Calculated properties

Compound  Method  Remark  Result
arsenene/MgAl$_2$Se$_4$ bilayer  r²SCAN+rVV10 with HSE06 band edges  -  conduction band offset (arsenene relative to MgAl$_2$Se$_4$) -0.303 eV
Ti (0001) (P6$_3$/mmc)/SiO$_2$ (100) (I-42d) interface, fit 2  r²SCAN+rVV10  -  minimum interfacial distance 2.01 Å
C2/m TaSb2(10-1) on C2/m NbSb2(10-1), fit 3  r²SCAN+rVV10  -  interfacial work of separation 2.25 J/m^2; minimum interfacial distance 2.90 Å; Φ(TaSb$_2$) − Φ(NbSb$_2$) 0.0140 eV
Pnma Co2Si(001) on Cmc21 K2S3(010), fit 3  r²SCAN+rVV10 with HSE06 band edges  this method failed a lab check: a barrier's change between two metals on one substrate  electron injection barrier 0.804 eV; hole injection barrier 1.56 eV